Calculated properties

cassiterite (SnO2), O vacancy defect next to substitutional Zn on the Sn site (VO–ZnSn), charge +1, spin 1/2, about Cs symmetry, nucleus: Zn with 4 O at 1.93 to 2.07 Å, part of the defect, 2.3 Å from the atom with the most spin; DFT-HSE06; ⁶⁷Zn quadrupolar coupling constant CQ: 26.7 MHz; quadrupole asymmetry parameter: 0.34; Voronoi spin population of the atom: -0.004 electrons; s-projected spin magnetization within the atom's PAW sphere: -0.001 electrons; p-orbital spin population in the atom's PAW sphere: -0.002 electrons
zinc oxide (ZnO), substitutional N on the O site next to substitutional In on the Zn site (NO–InZn), charge +1, spin 1/2, about C1 symmetry, nucleus: Zn with 3 O at 1.95 to 1.99 Å and 1 N at 1.99 Å, 1.99 Å from the atom with the most spin; DFT-HSE06; ⁶⁷Zn quadrupolar coupling constant CQ: -8.41 MHz; quadrupole asymmetry parameter: 0.80; Voronoi spin population of the atom: 0.024 electrons; s-projected spin magnetization within the atom's PAW sphere: -0.003 electrons; p-orbital spin population in the atom's PAW sphere: 0.004 electrons; atomic d spin population ρd (PAW sphere): 0.024 electrons
zinc-blende GaP (F-43m), Mg on Ga's site next to Zn on Ga's site, charge -1, spin 1/2, about Cs symmetry, nucleus: Zn with 4 P at 2.34 to 2.40 Å, part of the defect, 2.36 Å from the atom with the most spin; PBEsol on HSE06 geometries (remark: probably depends on the cell's size); ⁶⁷Zn quadrupolar coupling constant CQ: 11.4 MHz; Voronoi spin population of the atom: 0.026 electrons
gallium arsenide (GaAs), substitutional Zn on the Ga site next to substitutional Si on the As site (ZnGa–SiAs), charge -1, spin 1/2, about C3v symmetry, nucleus: Zn with 3 As at 2.43 Å and 1 Si at 2.55 Å, part of the defect, 2.55 Å from the atom with the most spin; r2SCAN on HSE06 geometries; ⁶⁷Zn quadrupolar coupling constant CQ: 16.1 MHz; Voronoi spin population of the atom: 0.128 electrons
aluminum nitride (AlN), substitutional Zn on the Al site next to substitutional Si on the Al site (ZnAl–SiAl), charge +1, spin 1/2, about C1 symmetry, nucleus: Zn with 4 N at 1.95 to 2.22 Å, part of the defect, 2.22 Å from the atom with the most spin; DD-PBE0 on HSE06 geometries; ⁶⁷Zn quadrupolar coupling constant CQ: 51.7 MHz; Voronoi spin population of the atom: 0.048 electrons